Calculations on an isolated pair of neutral K and Sc atoms (lowest electronic state found, head-on collision, by centre-of-mass energy) with scalar-relativistic MP2 (remark: not checked against measurements) yield a classical turning point at 1 eV of 2.670 angstrom, a classical turning point at 3 eV of 2.051 angstrom, a classical turning point at 10 eV of 1.641 angstrom, a classical turning point at 30 eV of 1.311 angstrom, a classical turning point at 100 eV of 0.966 angstrom and a classical turning point at 300 eV of 0.721 angstrom. With scalar-relativistic PBE0, we obtain for a free pair of neutral germanium and rhodium atoms (head-on impact, CM-frame energies, lowest electronic state obtained) (remark: not checked against measurements) a classical turning point at 1000 eV of 0.623 angstrom and a classical turning point at 3000 eV of 0.4512 angstrom. Calculations on a free pair of neutral lithium and beryllium atoms (head-on impact, CM-frame energies, lowest electronic state obtained) with scalar-relativistic CCSD(T) (remark: not checked against measurements) yield a classical turning point at 1 eV of 1.760 angstrom, a classical turning point at 3 eV of 1.428 angstrom, a classical turning point at 10 eV of 0.964 angstrom, a classical turning point at 30 eV of 0.629 angstrom, a classical turning point at 100 eV of 0.3992 angstrom and a classical turning point at 300 eV of 0.2315 angstrom. Calculations on a free pair of neutral selenium and palladium atoms (head-on impact, CM-frame energies, lowest electronic state obtained) with scalar-relativistic ωB97M-V (remark: not checked against measurements) yield a classical turning point at 1000 eV of 0.641 angstrom and a classical turning point at 3000 eV of 0.4612 angstrom. Calculations on a free pair of neutral beryllium and titanium atoms (head-on impact, CM-frame energies, lowest electronic state obtained) with scalar-relativistic r²SCAN (remark: not checked against measurements) yield a classical turning point at 300 eV of 0.4599 angstrom, a classical turning point at 1000 eV of 0.2834 angstrom and a classical turning point at 3000 eV of 0.1628 angstrom. With scalar-relativistic LDA, we obtain for a free pair of neutral iron and iridium atoms (head-on impact, CM-frame energies, lowest electronic state obtained) (remark: not checked against measurements; lacks spin-orbit coupling, which matters here) a classical turning point at 1 eV of 1.571 angstrom, a classical turning point at 3 eV of 1.524 angstrom, a classical turning point at 10 eV of 1.413 angstrom, a classical turning point at 30 eV of 1.259 angstrom and a classical turning point at 100 eV of 1.053 angstrom. Calculations on a free pair of neutral phosphorus and silver atoms (head-on impact, CM-frame energies, lowest electronic state obtained) with scalar-relativistic ωB97M-V (remark: not checked against measurements) yield a classical turning point at 1 eV of 1.800 angstrom, a classical turning point at 3 eV of 1.692 angstrom, a classical turning point at 10 eV of 1.497 angstrom, a classical turning point at 30 eV of 1.267 angstrom, a classical turning point at 100 eV of 1.009 angstrom and a classical turning point at 300 eV of 0.789 angstrom. With scalar-relativistic LDA, we obtain for an isolated pair of neutral Rb and Zr atoms (lowest electronic state found, head-on collision, by centre-of-mass energy) (remark: not checked against measurements) a classical turning point at 1000 eV of 0.637 angstrom and a classical turning point at 3000 eV of 0.4579 angstrom. Calculations on an isolated pair of neutral Mg and Tl atoms (lowest electronic state found, head-on collision, by centre-of-mass energy) with scalar-relativistic LDA (remark: not checked against measurements; lacks spin-orbit coupling, which matters here) yield a classical turning point at 1 eV of 2.133 angstrom, a classical turning point at 3 eV of 1.934 angstrom, a classical turning point at 10 eV of 1.637 angstrom, a classical turning point at 30 eV of 1.342 angstrom, a classical turning point at 100 eV of 1.051 angstrom and a classical turning point at 300 eV of 0.802 angstrom. Calculations on a free pair of neutral xenon and tantalum atoms (head-on impact, CM-frame energies, lowest electronic state obtained) with scalar-relativistic CCSD(T) (remark: not checked against measurements) yield a classical turning point at 300 eV of 1.013 angstrom and a classical turning point at 1000 eV of 0.752 angstrom. With scalar-relativistic ωB97M-V, we obtain for an isolated pair of neutral Na and Rb atoms (lowest electronic state found, head-on collision, by centre-of-mass energy) (remark: not checked against measurements) a classical turning point at 1000 eV of 0.4727 angstrom and a classical turning point at 3000 eV of 0.3087 angstrom. With scalar-relativistic Hartree-Fock, we obtain for a free pair of neutral hydrogen and neon atoms (head-on impact, CM-frame energies, lowest electronic state obtained) (remark: not checked against measurements) a classical turning point at 1 eV of 1.491 angstrom, a classical turning point at 3 eV of 1.103 angstrom, a classical turning point at 10 eV of 0.671 angstrom, a classical turning point at 30 eV of 0.472 angstrom, a classical turning point at 100 eV of 0.3107 angstrom and a classical turning point at 300 eV of 0.1885 angstrom. Calculations on an isolated pair of neutral Os and Pt atoms (lowest electronic state found, head-on collision, by centre-of-mass energy) with scalar-relativistic PBE0 (remark: not checked against measurements; lacks spin-orbit coupling, which matters here) yield a classical turning point at 1 eV of 1.845 angstrom, a classical turning point at 3 eV of 1.783 angstrom, a classical turning point at 10 eV of 1.644 angstrom, a classical turning point at 30 eV of 1.459 angstrom, a classical turning point at 100 eV of 1.228 angstrom and a classical turning point at 300 eV of 1.007 angstrom. With scalar-relativistic r²SCAN, we obtain for a free pair of neutral nitrogen and cesium atoms (head-on impact, CM-frame energies, lowest electronic state obtained) (remark: not checked against measurements) a classical turning point at 1 eV of 1.749 angstrom, a classical turning point at 3 eV of 1.572 angstrom, a classical turning point at 10 eV of 1.370 angstrom, a classical turning point at 30 eV of 1.165 angstrom, a classical turning point at 100 eV of 0.923 angstrom and a classical turning point at 300 eV of 0.682 angstrom. Calculations on a free pair of neutral indium and iodine atoms (head-on impact, CM-frame energies, lowest electronic state obtained) with scalar-relativistic PBE0 (remark: not checked against measurements) yield a classical turning point at 1 eV of 2.052 angstrom, a classical turning point at 3 eV of 1.968 angstrom, a classical turning point at 10 eV of 1.787 angstrom, a classical turning point at 30 eV of 1.546 angstrom, a classical turning point at 100 eV of 1.251 angstrom and a classical turning point at 300 eV of 1.000 angstrom. With scalar-relativistic r²SCAN, we obtain for a free pair of neutral potassium and selenium atoms (head-on impact, CM-frame energies, lowest electronic state obtained) (remark: not checked against measurements) a classical turning point at 1 eV of 1.990 angstrom, a classical turning point at 3 eV of 1.864 angstrom, a classical turning point at 10 eV of 1.619 angstrom, a classical turning point at 30 eV of 1.335 angstrom, a classical turning point at 100 eV of 1.042 angstrom and a classical turning point at 300 eV of 0.774 angstrom.